DFT results

* HfTiSi(100) slab (P4/nmm), 11.2 Å thick: r²SCAN density of states within about 0.2 eV of the Fermi energy 1.002 states/eV per atom